Calculated properties

trigonal CoGeRuO6 in P-31c by r²SCAN+U → square root of the per-axis mean-square displacement (MSD) of Co at 298 K 0.069 Å, square root of the per-axis mean-square displacement (MSD) of Ge at 298 K 0.064 Å, square root of the per-axis mean-square displacement (MSD) of Ru at 298 K 0.057 Å, square root of the per-axis mean-square displacement (MSD) of O at 298 K 0.071 Å
tetragonal TiBa3S5 in I4/mcm by r²SCAN+rVV10 → square root of the per-axis mean-square displacement (MSD) of Ba at 298 K 0.109 Å, square root of the per-axis mean-square displacement (MSD) of Ti at 298 K 0.087 Å, square root of the per-axis mean-square displacement (MSD) of S at 298 K 0.122 Å
orthorhombic CoNi3F8 in C222 by r²SCAN+U → square root of the per-axis mean-square displacement (MSD) of Ni at 298 K 0.086 Å, square root of the per-axis mean-square displacement (MSD) of Co at 298 K 0.093 Å, square root of the per-axis mean-square displacement (MSD) of F at 298 K 0.104 Å
cubic MnBi2S4 in Fd-3m by r²SCAN+rVV10 → square root of the per-axis mean-square displacement (MSD) of Bi at 298 K 0.127 Å, square root of the per-axis mean-square displacement (MSD) of Mn at 298 K 0.114 Å, square root of the per-axis mean-square displacement (MSD) of S at 298 K 0.114 Å
orthorhombic Mn3B4 in Immm by r²SCAN → square root of the per-axis mean-square displacement (MSD) of Mn at 298 K 0.053 Å, square root of the per-axis mean-square displacement (MSD) of B at 298 K 0.062 Å
orthorhombic RuAsP in Pmn2_1 by r²SCAN → square root of the per-axis mean-square displacement (MSD) of Ru at 298 K 0.049 Å, square root of the per-axis mean-square displacement (MSD) of As at 298 K 0.058 Å, square root of the per-axis mean-square displacement (MSD) of P at 298 K 0.059 Å
hexagonal Bi3CuZr5 in P6_3/mcm by r²SCAN → square root of the per-axis mean-square displacement (MSD) of Zr at 298 K 0.076 Å, square root of the per-axis mean-square displacement (MSD) of Cu at 298 K 0.093 Å, square root of the per-axis mean-square displacement (MSD) of Bi at 298 K 0.074 Å
orthorhombic AlCaSr2O4F in Fmmm by r²SCAN → square root of the per-axis mean-square displacement (MSD) of Sr at 298 K 0.080 Å, square root of the per-axis mean-square displacement (MSD) of Ca at 298 K 0.080 Å, square root of the per-axis mean-square displacement (MSD) of Al at 298 K 0.065 Å, square root of the per-axis mean-square displacement (MSD) of O at 298 K 0.097 Å, square root of the per-axis mean-square displacement (MSD) of F at 298 K 0.105 Å
CaCrP2O7 in P-1 by r²SCAN+U → square root of the per-axis mean-square displacement (MSD) of Ca at 298 K 0.104 Å, square root of the per-axis mean-square displacement (MSD) of Cr at 298 K 0.084 Å, square root of the per-axis mean-square displacement (MSD) of P at 298 K 0.077 Å, square root of the per-axis mean-square displacement (MSD) of O at 298 K 0.103 Å
trigonal Ta2Ni4O9 in P-3c1 by r²SCAN+U → square root of the per-axis mean-square displacement (MSD) of Ni at 298 K 0.067 Å, square root of the per-axis mean-square displacement (MSD) of Ta at 298 K 0.059 Å, square root of the per-axis mean-square displacement (MSD) of O at 298 K 0.073 Å
monoclinic Bi2O6S in C2/c by r²SCAN → square root of the per-axis mean-square displacement (MSD) of Bi at 298 K 0.088 Å, square root of the per-axis mean-square displacement (MSD) of S at 298 K 0.080 Å, square root of the per-axis mean-square displacement (MSD) of O at 298 K 0.111 Å
hexagonal SnCs2Ge3O9 in P6_3/m by r²SCAN → square root of the per-axis mean-square displacement (MSD) of Cs at 298 K 0.117 Å, square root of the per-axis mean-square displacement (MSD) of Sn at 298 K 0.069 Å, square root of the per-axis mean-square displacement (MSD) of Ge at 298 K 0.073 Å, square root of the per-axis mean-square displacement (MSD) of O at 298 K 0.112 Å
RbIO4 in I41/a by r²SCAN → square root of the per-axis mean-square displacement (MSD) of Rb at 298 K 0.149 Å, square root of the per-axis mean-square displacement (MSD) of I at 298 K 0.131 Å, square root of the per-axis mean-square displacement (MSD) of O at 298 K 0.166 Å
Sr2SnSbAs in P21/m by r²SCAN+rVV10 → square root of the per-axis mean-square displacement (MSD) of Sr at 298 K 0.124 Å, square root of the per-axis mean-square displacement (MSD) of Sn at 298 K 0.123 Å, square root of the per-axis mean-square displacement (MSD) of Sb at 298 K 0.126 Å, square root of the per-axis mean-square displacement (MSD) of As at 298 K 0.120 Å
cubic ReCs2Cl6 in Fm-3m by r²SCAN+rVV10 → square root of the per-axis mean-square displacement (MSD) of Cs at 298 K 0.151 Å, square root of the per-axis mean-square displacement (MSD) of Re at 298 K 0.125 Å, square root of the per-axis mean-square displacement (MSD) of Cl at 298 K 0.150 Å
hexagonal Fe3BO3F3 in P6_3/m by r²SCAN+U → square root of the per-axis mean-square displacement (MSD) of Fe at 298 K 0.083 Å, square root of the per-axis mean-square displacement (MSD) of B at 298 K 0.075 Å, square root of the per-axis mean-square displacement (MSD) of O at 298 K 0.086 Å, square root of the per-axis mean-square displacement (MSD) of F at 298 K 0.105 Å